Calculated properties

Task: estimate the HSE06 on r2SCAN geometries result for Cr substituting for Si at the Si-core Lomer edge dislocation in silicon carbide (F-43m) (Burgers vector 1/2⟨110⟩, line along ⟨110⟩, glide plane (001), core structure: 5/7 ring, one defect per 12.3 Å of line) (remark: the same calculation in r2SCAN missed its lab check in Si; the crystal between the cell's cores is strongly sheared).
Answer: binding energy to the dislocation (positive if they attract, Fermi level 0.34 eV above the valence band) 0.74 eV and binding energy to the dislocation (positive if they attract, Fermi level 2.18 eV above the valence band) 1.39 eV